Calculated properties

Rb3LuBr6 (R-3) by DFT-LDA → ΔH<sub>f</sub> -2.07 eV/atom
CuNiZn2 (P4/mmm) by r2SCAN meta-GGA → electronic DOS in a window of about ±0.2 eV centered on the Fermi energy 0.411 states/eV per atom, avg. Fermi velocity v<sub>F</sub> 6.721 10⁵ m/s, ħω_p (directional average) 7.464 eV, Drude ħω_p (ab-plane component) 7.237 eV, intraband plasma energy for polarisation parallel to the c axis 7.899 eV, direction-averaged ρλ 7.092 10⁻¹⁶ Ω m²
InRuZr<sub>2</sub> (P4/mmm, tetragonal), pressure: 16 GPa by TM → atomic volume 17.7 Å³/atom
ZnCo<sub>4</sub>Cr<sub>3</sub> (R-3m, rhombohedral) by HSE06 hybrid DFT (remark: doubtful: the cell isn't fully relaxed) → calculated VBM–CBM gap 0.00 eV
V3Re5 (P4/mmm) by r2SCAN meta-GGA → calculated VBM–CBM gap 0.00 eV
Sr<sub>4</sub>SbCl<sub>5</sub> (Immm, orthorhombic) by PET-OMat-S (machine-learned potential) → Voigt–Reuss–Hill shear modulus 12.27 GPa, aggregate Young's modulus Y (VRH) 31.70 GPa, VRH Poisson's ratio 0.292, speed of sound (longitudinal, polycrystalline) 3.596 km/s, transverse acoustic velocity v<sub>T</sub> in polycrystalline form 1.951 km/s, elastic-constant Debye temperature T<sub>D</sub> 201.1 K
Zr<sub>2</sub>Te (P-3m1, trigonal) by r2SCAN meta-GGA → electronic DOS in a window of about ±0.2 eV centered on the Fermi energy 0.396 states/eV per atom, avg. Fermi velocity v<sub>F</sub> 2.187 10⁵ m/s
Pt6InGe (I-42m) by HSE06 hybrid DFT → electronic DOS in a window of about ±0.2 eV centered on the Fermi energy 0.377 states/eV per atom